Calculated properties

Ge (germanium) in Fd-3m, (111) ESF by PBEsol on r2SCAN geometries (remark: not checked against measurements) => fault energy 65.0 mJ/m²
Si(100)-(2×1) with coadsorbed OH and H (one pair per dimer, all OH along one edge of the dimer row), gain peak (mostly the N-C stretch of CH3 bonded to N; the higher in wavenumber of 2 such) in the infrared difference spectrum (after less before, reacting groups only, field normal to the surface, 20 cm-1 line width) of the step O-H* + Hf(NEtMe)4 → O-Hf(NEtMe)3* + HNEtMe, cell area 1.2 nm² by r2SCAN+rVV10 (remark: the product may have lower forms) => harmonic wavenumber 1172 cm-1
isolated system of one neutral potassium atom and one neutral tantalum atom, head-on impact, CM-frame energies, lowest electronic state obtained by scalar-relativistic CCSD(T) (remark: not checked against measurements; lacks spin-orbit coupling, which matters here; less sure, as one determinant describes the pair poorly) => distance of closest approach (at 1 eV) 2.318 Å, distance of closest approach (at 3 eV) 2.010 Å
gas-phase dissociative electron attachment e⁻ + HfCp2Cl → HfCpCl⁻ + Cp by r2SCAN-D4//ωB97X-D3(BJ) (remark: not checked against measurements) => thermochemical threshold energy at 0 K 3.80 eV
Dy2O3 (dysprosium oxide) in Ia-3, tungsten dopant on a dysprosium site, at the 8a Wyckoff position with 6 O nearest neighbours, average distance 2.28 Å by HSE06 hybrid DFT => distance from the W atom to its nearest neighbour, O (charge +3) 1.93 Å, displacement of the W atom from the lattice site (charge +3) 0.00 Å, distance from the W atom to its nearest neighbour, O (charge +2) 1.99 Å, displacement of the W atom from the lattice site (charge +2) 0.00 Å, distance from the W atom to its nearest neighbour, O (charge +1) 2.05 Å, displacement of the W atom from the lattice site (charge +1) 0.00 Å
gaseous TiCl3(OiPr) by PBE0-D3(BJ) => dipole moment 4.15 D, HOMO energy -8.95 eV, calculated HOMO-LUMO gap 6.14 eV, zero-point energy 269.6 kJ/mol, standard entropy at 298 K 458 J/(mol K), harmonic wavenumber of the strongest infrared band 1165 cm-1
an antiparallel bilayer of WS2 on MoS2 in AbA BaB stacking, sites lettered from the bottom, anions in capitals, strained to a common lattice, in an applied vertical field D/ε0, positive upward, atoms held fixed by HSE06 on r2SCAN+rVV10 geometries (remark: not checked against measurements) => calculated band gap at -2 V/nm 1.771 eV, calculated band gap at 0 V/nm 1.634 eV, calculated band gap at 2 V/nm 1.464 eV
AlHF* dissociation to AlH* + F* at the (110) surface of tungsten by optB88-vdW//rev-vdW-DF2 (remark: the same calculation in rev-vdW-DF2 missed its lab check) => activation barrier from the adsorbed reactant 1.17 eV
polar orthorhombic (Pca21) ZrO2 with Ca on 3.12% of the cation sites and compensating vacancies on 1.56% of the O sites, film orientation (111), biaxial strain +1%, one Zr31CaO63 SQS, switching path: uniform, via Pbcm, oxygen through the cation planes by HSE06 on r2SCAN+rVV10 geometries => calculated band gap (at the transition state) 4.87 eV
InGaZnO4 in P2/m, vacancy of Zn, with its cations ordered, net spin 0 μB at charge 0 and 1 μB at charge -1, in a metastable form at charge 0 by DD-r2SCAN (remark: one charge is never the lowest (negative U); may be a broken-symmetry spin state; such values missed their lab check) => relaxation energy (charge 0, from the geometry of charge -1) 1.00 eV, Huang Rhys factor (charge 0, from the geometry of charge -1) 32, effective phonon energy (charge 0, along the 0/-1 configuration coordinate) 26 meV, relaxation energy (charge -1, from the geometry of charge 0) 1.26 eV, Huang Rhys factor (charge -1, from the geometry of charge 0) 37, effective phonon energy (charge -1, along the 0/-1 configuration coordinate) 30 meV
amorphous SiO2 film surface with an areal OH density of 4.1/nm², reaction O-[C5H13O2Si]* + MoOCl4 → O-MoOCl3* + [C5H13O2Si]Cl at a full inhibitor layer of trimethoxy(propyl)silane (bound by Si(nPr)(OMe)3 + H* → SiC5H13O2* + CH4O; 2.8 per nm²), 1.45 nm² supercell by HSE06-D3(BJ)//r2SCAN+rVV10 (remark: not checked against measurements; one patch of a glass that a learned potential made; the slab has a lower form) => transition-state energy (relative to the separated reactants) 1.47 eV, activation barrier (from the adsorbed state) 2.09 eV, reaction energy (from the separated reactants to the adsorbed products) 0.03 eV, reaction energy (from the separated reactants to the separated products) 0.72 eV
gas-phase silylation reaction Ga(CH3)3 + SiHCl3 → Ga(SiCl3)(CH3)2 + CH4 by PW6B95-D3(BJ)//ωB97X-D3(BJ) (remark: not checked against measurements) => reaction enthalpy at 298 K -44.5 kJ/mol
freestanding (-111)-oriented monoclinic HfO2 (P21/c) thin film with a thickness of 6 cation layers, bare, doped with 1 Ce for Hf per 44 Å² cell, dopants in the outermost cation layer by r2SCAN+rVV10 (remark: not checked against measurements) => solution energy (taking up fluorite CeO2 and giving off monoclinic HfO2) -0.202 eV per Ce, change on doping in the vacuum-level step (face near the dopants minus far face) -0.50 eV
beta-Si3N4 in P63/m, Os on Si's site, net spin 1 μB at charge -5 and 0 μB at charge -6 by HSE06 hybrid DFT (remark: an unsure charge correction; such energies were too low in their lab check) => vertical photoionization energy (electron release from charge -6) 1.01 eV, vertical emission energy if radiative (hole capture at charge -6) 4.76 eV
Sn3NiBa in I4mm, r2SCAN-relaxed structure by DFT (PBEsol) => product ρλ of resistivity and mean free path (constant mean free path, along a) 17.6 ×10⁻¹⁶ Ω m², product ρλ of resistivity and mean free path (constant mean free path, along c) 24.9 ×10⁻¹⁶ Ω m², product ρλ of resistivity and mean free path (constant mean free path, from the conductivity's mean over directions) 19.5 ×10⁻¹⁶ Ω m²
the reaction SiBr* → Br* + Si* on Mo(110) precovered with 14.3 Si per nm², 1.12 nm² cell by r2SCAN+rVV10//rev-vdW-DF2 (remark: the same calculation in rev-vdW-DF2 missed its lab check on clean surfaces' barriers; the surface itself rearranges; the layer rearranges into a higher form than its reference, and a lower one may exist; a lower path, on which other bonds change too, may exist) => reverse activation barrier from the separately adsorbed products 1.05 eV